Simulation summary

| Crystal | Symmetry | Case | experiment | Functional | Remark | Net magnetic moment [μB per atom] |
|---|---|---|---|---|---|---|
| Cr2F3Cl3 | - | 2D sheet | - | HSE03 | - | 0.8 |
| GdIn | Pm-3m | at the lattice parameters of CaIn | - | PBEsol | - | 3.6 |
| Ni3Ga | Pm-3m | at the lattice parameters of Ni3Si | Ni3Ga (Pm-3m): saturation moment per atom = 0.029 μB (doped with 0.1 at.% Fe; printed per Fe atom, magnetization) | LDA | - | 0.1 |
| Mn2FeTe3 | R32 | biaxially strained by -2.25% in the (0001) plane | - | PBE | - | 1.6 |
| KTiOTe | Pmm2 | - | - | LAK | - | 0.3 |
| Ti3VO8 | P6_3mc | - | - | r2SCAN | - | 0.1 |
| LiMnVF6 | P42nm | - | - | LDA | - | 0.8 |
| CoAgCu2 | P2 | - | - | PBEsol | - | 0.4 |
| VWO5 | Pmn21 | - | - | HSE03 | - | 0.1 |
| NiBrI | - | 2D sheet | - | LAK | - | 0.7 |
| NbMoO5 | Amm2 | at 4 GPa | - | PBE | - | 0.1 |
| TiV2NbO8 | Pmmm | - | - | RPBE | - | 0.2 |
| MnFe2Ni9 | Cmmm | biaxially strained by -1.5% in the (100) plane | - | PBEsol | - | 1.2 |
| bcc nickel | - | - | Ni (bcc, Im-3m): saturation moment per atom = 0.52 μB (film under 3.5 nm thick on GaAs(001)) | revPBE | - | 0.5 |
| Co3Pt2Cu3 | P4mm | -3% biaxial strain in the (001) plane, other dimensions held | - | r2SCAN | - | 0.8 |
| V3Mn2Ga6 | Pmmn | - | - | PBE | - | 0.3 |
| CoNiO2 | R-3m | biaxially strained by +2.4% in the (11-20) plane | - | PBEsol | - | 0.3 |
| cubic double perovskite Ba2CaOsO6 | - | biaxially strained by +2.25% in the (111) plane | - | revPBE | - | 0.2 |
| Li2FeNiO4 | I-4m2 | -0.8% biaxial strain in the (110) plane | - | vdW-DF-cx | - | 0.4 |
| Ag2FeGeTe4 | I-42m | - | - | WC | not the ground state | 0.4 |
| Ba3MgVO6 | C2/c | - | - | PBE+U | - | 0.0 |
| Mn2Ti2O7 | C2/m | - | - | PBE+U | - | 0.0 |
| MnCoSeTe | P3m1 | +0.5% uniaxial strain along [0001] | - | PBEsol | - | 0.8 |
| AgCrF3 | I4/mcm | ferromagnetic order | - | LDA | - | 0.7 |